1. SiO₂ (amorphous, ordinary density, from bond switching), one Ne atom, at one cell's bottleneck, in a ring of 7 Si and 7 O atoms, centred 2.23 Å from the nearest atom of the undisturbed glass, closest contact Ne to O 2.44 Å, at the transition state: r2SCAN+rVV10 (remark: the glass is a bond-switching model) harmonic wavenumber of the guest with the glass held still (highest mode) 270 cm-1, harmonic wavenumber of the guest with the glass held still (2nd highest mode) 150 cm-1
2. OSG (SiCOH) with two methyl groups per three Si atoms (modeled as Si₂₇C₁₈O₄₅H₅₄), one NH3 molecule, at one cell's lowest site, centred 1.19 Å from the nearest atom of the undisturbed glass, closest contact H to H 2.44 Å, at rest: r2SCAN+rVV10 (remark: the glass is a bond-switching model) harmonic wavenumber of the guest with the glass held still (7th highest mode) 290 cm-1, harmonic wavenumber of the guest with the glass held still (8th highest mode) 210 cm-1, harmonic wavenumber of the guest with the glass held still (9th highest mode) 150 cm-1, harmonic wavenumber of the guest with the glass held still (10th highest mode) 100 cm-1, harmonic wavenumber of the guest with the glass held still (11th highest mode) 90 cm-1
3. a-Al₂SiO₅, one H2 molecule, at one cell's bottleneck, in a ring of 3 Al, 3 Si and 6 O atoms, centred 1.74 Å from the nearest atom of the undisturbed glass, closest contact H to O 2.06 Å, at the transition state: r2SCAN+rVV10 (remark: a learned potential made the glass) harmonic wavenumber of the guest with the glass held still (highest mode) 4390 cm-1, harmonic wavenumber of the guest with the glass held still (2nd highest mode) 960 cm-1, harmonic wavenumber of the guest with the glass held still (3rd highest mode) 790 cm-1, harmonic wavenumber of the guest with the glass held still (4th highest mode) 630 cm-1, harmonic wavenumber of the guest with the glass held still (5th highest mode) 230 cm-1
4. a-ZrSiO₄, one He atom, at one cell's bottleneck, in a ring of 5 Zr, 4 Si and 9 O atoms, centred 2.05 Å from the nearest atom of the undisturbed glass, closest contact He to O 2.22 Å, at the transition state: r2SCAN+rVV10 (remark: a learned potential made the glass) harmonic wavenumber of the guest with the glass held still (highest mode) 580 cm-1, harmonic wavenumber of the guest with the glass held still (2nd highest mode) 320 cm-1
5. silicon (amorphous, hydrogenated, 10 at.% H, cell formula H₁₂Si₁₀₈), one N2 molecule, at one cell's lowest site, centred 2.48 Å from the nearest atom of the undisturbed glass, closest contact N to H 2.52 Å, at rest: r2SCAN+rVV10 (remark: a learned potential made the glass; for the intact gas, which may also react with the glass) harmonic wavenumber of the guest with the glass held still (highest mode) 2470 cm-1, harmonic wavenumber of the guest with the glass held still (2nd highest mode) 130 cm-1, harmonic wavenumber of the guest with the glass held still (3rd highest mode) 120 cm-1, harmonic wavenumber of the guest with the glass held still (4th highest mode) 90 cm-1, harmonic wavenumber of the guest with the glass held still (5th highest mode) 80 cm-1, harmonic wavenumber of the guest with the glass held still (6th highest mode) 70 cm-1
6. amorphous Nb2O5, one Ne atom, at one cell's bottleneck, in a ring of 7 Nb and 7 O atoms, centred 1.17 Å from the nearest atom of the undisturbed glass, closest contact Ne to O 2.35 Å, at the transition state: r2SCAN+rVV10 (remark: a learned potential made the glass; bonds of the glass change; the top is approximate, as no saddle converged) harmonic wavenumber of the guest with the glass held still (highest mode) 290 cm-1, harmonic wavenumber of the guest with the glass held still (2nd highest mode) 120 cm-1
7. a-HfSiO₄, one He atom, at one cell's bottleneck, in a ring of 2 Hf, 4 Si and 6 O atoms, centred 1.93 Å from the nearest atom of the undisturbed glass, closest contact He to O 2.18 Å, at the transition state: r2SCAN+rVV10 (remark: a learned potential made the glass) harmonic wavenumber of the guest with the glass held still (highest mode) 590 cm-1, harmonic wavenumber of the guest with the glass held still (2nd highest mode) 260 cm-1
8. Si₃₀C₁₀O₅₅H₃₀ model of organosilicate glass (SiCOH) with a methyl-to-silicon ratio of 1:3, one CO2 molecule, at one cell's lowest site, centred 3.04 Å from the nearest atom of the undisturbed glass, closest contact O to H 2.82 Å, at rest: r2SCAN+rVV10 (remark: the glass is a bond-switching model) harmonic wavenumber of the guest with the glass held still (7th highest mode) 50 cm-1, harmonic wavenumber of the guest with the glass held still (8th highest mode) 40 cm-1
9. Si₄₀O₇₀ model of amorphous SiOₓ with x = 1.75, one H2O molecule, at one cell's bottleneck, in a ring of 7 Si and 5 O atoms, centred 1.97 Å from the nearest atom of the undisturbed glass, closest contact H to O 2.16 Å, at the transition state: r2SCAN+rVV10 (remark: the glass is a bond-switching model) harmonic wavenumber of the guest with the glass held still (7th highest mode) 340 cm-1, harmonic wavenumber of the guest with the glass held still (8th highest mode) 280 cm-1
10. sp²-bonded amorphous BN, one H2 molecule, at one cell's lowest site, centred 2.85 Å from the nearest atom of the undisturbed glass, closest contact H to B 2.69 Å, at rest: r2SCAN+rVV10 (remark: the glass is a bond-switching model; for the intact gas, which may also react with the glass) harmonic wavenumber of the guest with the glass held still (highest mode) 4310 cm-1, harmonic wavenumber of the guest with the glass held still (2nd highest mode) 330 cm-1, harmonic wavenumber of the guest with the glass held still (3rd highest mode) 330 cm-1, harmonic wavenumber of the guest with the glass held still (4th highest mode) 280 cm-1, harmonic wavenumber of the guest with the glass held still (5th highest mode) 220 cm-1, harmonic wavenumber of the guest with the glass held still (6th highest mode) 160 cm-1
11. a-SiOCN containing 11 at.% H (Si₄₀O₄₀N₁₈C₁₀H₁₄ cell), one H2 molecule, at one cell's lowest site, centred 2.63 Å from the nearest atom of the undisturbed glass, closest contact H to H 2.58 Å, at rest: r2SCAN+rVV10 (remark: the glass is a bond-switching model) harmonic wavenumber of the guest with the glass held still (highest mode) 4340 cm-1, harmonic wavenumber of the guest with the glass held still (2nd highest mode) 310 cm-1, harmonic wavenumber of the guest with the glass held still (3rd highest mode) 210 cm-1, harmonic wavenumber of the guest with the glass held still (4th highest mode) 160 cm-1, harmonic wavenumber of the guest with the glass held still (5th highest mode) 140 cm-1
12. Si₄₄N₆₂H₂₆ model of a-SiN:H with 20% hydrogen content, one triplet O2 molecule, at one cell's bottleneck, in a ring of 7 Si and 7 N atoms, centred 1.27 Å from the nearest atom of the undisturbed glass, closest contact O to H 1.76 Å, at the transition state: r2SCAN+rVV10 (remark: the glass is a bond-switching model; the search can miss sites where the gas takes an electron or reacts; for the intact gas, which may also react with the glass; the gas is partly an ion, which semilocal DFT favours; some of the gas's spin passes to the glass) harmonic wavenumber of the guest with the glass held still (highest mode) 1180 cm-1, harmonic wavenumber of the guest with the glass held still (2nd highest mode) 460 cm-1, harmonic wavenumber of the guest with the glass held still (3rd highest mode) 360 cm-1, harmonic wavenumber of the guest with the glass held still (4th highest mode) 310 cm-1, harmonic wavenumber of the guest with the glass held still (5th highest mode) 300 cm-1
13. hydrogenated amorphous silicon carbide (SiC:H) with 42% H (modelled as Si40C44H60), one CO molecule, at one cell's bottleneck, in a ring of 10 Si and 10 C atoms, centred 1.61 Å from the nearest atom of the undisturbed glass, closest contact C to H 1.85 Å, at the transition state: r2SCAN+rVV10 (remark: the glass is a bond-switching model; for the intact gas, which may also react with the glass) harmonic wavenumber of the guest with the glass held still (highest mode) 2090 cm-1, harmonic wavenumber of the guest with the glass held still (2nd highest mode) 320 cm-1, harmonic wavenumber of the guest with the glass held still (3rd highest mode) 290 cm-1, harmonic wavenumber of the guest with the glass held still (4th highest mode) 200 cm-1, harmonic wavenumber of the guest with the glass held still (5th highest mode) 170 cm-1
14. P2O5-SiO2 glass with an atomic ratio Si:P of 8:1 (model composition Si₃₂P₄O₇₄), one He atom, at one cell's bottleneck, in a ring of 6 Si and 6 O atoms, centred 2.11 Å from the nearest atom of the undisturbed glass, closest contact He to O 2.29 Å, at the transition state: r2SCAN+rVV10 (remark: the glass is a bond-switching model) harmonic wavenumber of the guest with the glass held still (highest mode) 480 cm-1, harmonic wavenumber of the guest with the glass held still (2nd highest mode) 290 cm-1
15. hybrid organosilica glass (SiCOH) with CH₂ substituted for one in four bridging oxygens (simulation cell Si₃₂C₁₆O₄₈H₃₂), one CO2 molecule, at one cell's bottleneck, in a ring of 8 Si, 2 C and 6 O atoms, centred 2.06 Å from the nearest atom of the undisturbed glass, closest contact C to H 2.25 Å, at the transition state: r2SCAN+rVV10 (remark: the glass is a bond-switching model) harmonic wavenumber of the guest with the glass held still (highest mode) 2410 cm-1, harmonic wavenumber of the guest with the glass held still (2nd highest mode) 1350 cm-1, harmonic wavenumber of the guest with the glass held still (3rd highest mode) 630 cm-1, harmonic wavenumber of the guest with the glass held still (4th highest mode) 620 cm-1, harmonic wavenumber of the guest with the glass held still (5th highest mode) 290 cm-1, harmonic wavenumber of the guest with the glass held still (6th highest mode) 210 cm-1
16. a-TiO₂, one H2O molecule, at one cell's bottleneck, centred 1.59 Å from the nearest atom of the undisturbed glass, closest contact H to O 1.38 Å, at the transition state: r2SCAN+rVV10 (remark: a learned potential made the glass; bonds of the glass change; for the intact gas, which may also react with the glass; the gas reacts beyond the saddle; a lower path may be missing) harmonic wavenumber of the guest with the glass held still (highest mode) 3440 cm-1, harmonic wavenumber of the guest with the glass held still (2nd highest mode) 2490 cm-1, harmonic wavenumber of the guest with the glass held still (3rd highest mode) 1670 cm-1, harmonic wavenumber of the guest with the glass held still (4th highest mode) 1200 cm-1, harmonic wavenumber of the guest with the glass held still (5th highest mode) 770 cm-1, harmonic wavenumber of the guest with the glass held still (6th highest mode) 610 cm-1
17. hydrogen-containing amorphous carbon (36 at.% H, cell formula C₉₆H₅₄), one CH4 molecule, at one cell's lowest site, centred 2.63 Å from the nearest atom of the undisturbed glass, closest contact H to H 2.10 Å, at rest: r2SCAN+rVV10 (remark: the glass is a bond-switching model) harmonic wavenumber of the guest with the glass held still (13th highest mode) 140 cm-1, harmonic wavenumber of the guest with the glass held still (14th highest mode) 130 cm-1
18. a-SiBCN containing 8 at.% H (Si₂₈B₂₄N₅₄C₈H₁₀ cell), one Kr atom, at one cell's bottleneck, in a ring of 5 Si, 2 B, 2 C and 5 N atoms, centred 1.85 Å from the nearest atom of the undisturbed glass, closest contact Kr to B 2.52 Å, at the transition state: r2SCAN+rVV10 (remark: the glass is a bond-switching model) harmonic wavenumber of the guest with the glass held still (highest mode) 220 cm-1, harmonic wavenumber of the guest with the glass held still (2nd highest mode) 100 cm-1
19. amorphous hydrogenated silicon carbonitride (a-SiCN:H) containing 39 at.% hydrogen (Si₃₆N₂₂C₂₈H₅₄ model), one NH3 molecule, at one cell's lowest site, centred 2.51 Å from the nearest atom of the undisturbed glass, closest contact H to H 2.26 Å, at rest: r2SCAN+rVV10 (remark: the glass is a bond-switching model) harmonic wavenumber of the guest with the glass held still (highest mode) 3550 cm-1, harmonic wavenumber of the guest with the glass held still (2nd highest mode) 3530 cm-1, harmonic wavenumber of the guest with the glass held still (3rd highest mode) 3410 cm-1, harmonic wavenumber of the guest with the glass held still (4th highest mode) 1640 cm-1, harmonic wavenumber of the guest with the glass held still (5th highest mode) 1630 cm-1, harmonic wavenumber of the guest with the glass held still (6th highest mode) 1070 cm-1
20. amorphous Si₃₆O₇₅H₆ cell representing SiO₂ with one OH per six silicon atoms, one HCl molecule, at one cell's lowest site, centred 2.79 Å from the nearest atom of the undisturbed glass, closest contact H to O 1.69 Å, at rest: r2SCAN+rVV10 (remark: the glass is a bond-switching model) harmonic wavenumber of the guest with the glass held still (highest mode) 2400 cm-1, harmonic wavenumber of the guest with the glass held still (2nd highest mode) 660 cm-1, harmonic wavenumber of the guest with the glass held still (3rd highest mode) 520 cm-1, harmonic wavenumber of the guest with the glass held still (4th highest mode) 150 cm-1, harmonic wavenumber of the guest with the glass held still (5th highest mode) 90 cm-1, harmonic wavenumber of the guest with the glass held still (6th highest mode) 70 cm-1
21. hydrogenated amorphous silicon carbonitride (SiCN:H) with 21% H (modelled as Si46N32C26H28), one HF molecule, at one cell's lowest site, centred 2.22 Å from the nearest atom of the undisturbed glass, closest contact H to N 1.60 Å, at rest: r2SCAN+rVV10 (remark: the glass is a bond-switching model; for the intact gas, which may also react with the glass) harmonic wavenumber of the guest with the glass held still (highest mode) 2600 cm-1, harmonic wavenumber of the guest with the glass held still (2nd highest mode) 1070 cm-1, harmonic wavenumber of the guest with the glass held still (3rd highest mode) 980 cm-1, harmonic wavenumber of the guest with the glass held still (4th highest mode) 220 cm-1, harmonic wavenumber of the guest with the glass held still (5th highest mode) 110 cm-1, harmonic wavenumber of the guest with the glass held still (6th highest mode) 100 cm-1
22. FSG dielectric (SiOF) with [F] = 7 at.% (Si₃₆F₈O₆₈), one triplet O2 molecule, at one cell's bottleneck, in a ring of 8 Si and 8 O atoms, centred 2.46 Å from the nearest atom of the undisturbed glass, closest contact O to O 2.63 Å, at the transition state: r2SCAN+rVV10 (remark: the glass is a bond-switching model; the search can miss sites where the gas takes an electron or reacts; the top is approximate, as no saddle converged) harmonic wavenumber of the guest with the glass held still (highest mode) 1620 cm-1, harmonic wavenumber of the guest with the glass held still (2nd highest mode) 230 cm-1, harmonic wavenumber of the guest with the glass held still (3rd highest mode) 160 cm-1, harmonic wavenumber of the guest with the glass held still (4th highest mode) 90 cm-1, harmonic wavenumber of the guest with the glass held still (5th highest mode) 90 cm-1
23. BPSG with an atomic ratio B:P:Si = 3:2:14 (modeled as Si₂₈B₆P₄O₇₅), one Ar atom, at one cell's bottleneck, in a ring of 5 Si, 1 B, 1 P and 7 O atoms, centred 2.04 Å from the nearest atom of the undisturbed glass, closest contact Ar to O 2.60 Å, at the transition state: r2SCAN+rVV10 (remark: the glass is a bond-switching model) harmonic wavenumber of the guest with the glass held still (highest mode) 250 cm-1, harmonic wavenumber of the guest with the glass held still (2nd highest mode) 180 cm-1
24. a-Al₃O₃N, one H2O molecule, at one cell's lowest site, centred 2.27 Å from the nearest atom of the undisturbed glass, closest contact H to O 1.58 Å, at rest: r2SCAN+rVV10 (remark: a learned potential made the glass; for the intact gas, which may also react with the glass) harmonic wavenumber of the guest with the glass held still (7th highest mode) 360 cm-1, harmonic wavenumber of the guest with the glass held still (8th highest mode) 310 cm-1, harmonic wavenumber of the guest with the glass held still (9th highest mode) 250 cm-1